DFT results

r2SCAN+rVV10 run on Co₂AsTe₂ (P6₃/mmc, #194) finished: K0 = 58 GPa
r2SCAN+rVV10 run on AgNO2 (C2) finished: K0 = 46 GPa
r²SCAN run on FeRhPt6 (P4/mmm) finished: K0 = 253 GPa
r2SCAN+rVV10 run on SnNa₂K₃P₃ (Cmce, #64) finished: K0 = 26 GPa